Within PET-OMat-S (machine-learned potential), MgScHf (P4/nmm) is found to have an elastic stiffness coefficient c44 of 47.21 GPa, a Poisson's ratio (Voigt–Reuss–Hill average) of 0.287, a longitudinal wave speed c_L in a polycrystal of 4.015 km s⁻¹, a polycrystalline transverse sound velocity of 2.195 km s⁻¹ and an elastic Debye temperature θ_D of 256.2 K.

ZnPdRhFe (F-43m) was studied in DFT (PBEsol), where its formation energy equals -0.24 eV/atom.

the Al2Cu3Ag2(001) surface (C2/m) (6.9 Å thick) was studied in DFT (PBEsol) (remark: doubtful), where its electron work function equals 4.27 eV.

A neutral As antisite on the In site (As_In) (site 2 of 3) in AlGa3In3As7 (P1) (28-atom supercell, referenced to the pure elements) was studied in hybrid DFT (HSE06), where its formation enthalpy equals 2.03 eV.

F at the O position (F_O) (site 3 of 4) in Y5Ge2O12 (C2/m) (1 of 24 replaced) was studied in DFT (r2SCAN), where its N(E) within ~0.4 eV of E_F equals 0.567 states/eV per atom.

Neutral N in an interstitial position (N_i) in Ti4P3 (I-43d) (28-atom simulation cell, P-rich chemical potentials) was studied in BLYP (remark: doubtful: it includes the strain energy of another functional's geometry), where its formation enthalpy equals 1.70 eV.

Within DFT (r2SCAN), CsSnF3 (Pnma) (remark: doubtful: it includes the strain energy of another functional's geometry) is found to have a formation energy of -2.71 eV/atom.

Within HISS+SOC, the TaCaN2(10-10) surface (R-3m) (9.1 Å thick) is found to have a calculated bandgap energy of 0.00 eV.

Within HLE17, the (001) surface of KTlCl4 (I41/a) (11.3 Å film) is found to have an E_vac − E_CBM of 6.36 eV.

Within DFT (PBEsol), Ni5V (C2/m) is found to have an atomic volume of 10.6 Å3/atom.

Within rVV10, In3Ga3STe5 (Cm) is found to have a lowest optical phonon frequency at Γ (imaginary shown as negative) of 34.68 1/cm.

Ga3PAsSb (Cmc21) was studied in r²SCAN+SOC (remark: doubtful: it includes the strain energy of another functional's geometry), where its formation energy equals -0.36 eV/atom.